We ran HSE06 hybrid DFT on YRu2CP (100) (space group Cmcm) (3.7 Å film) (remark: doubtful: it includes the strain energy of another functional's geometry) and found that its surface energy is 1.96 J/m².
We ran HSE06 hybrid DFT on MgCdSSe (010) (space group Cm) (6.3 Å film) and found that its surface energy is 0.43 J/m².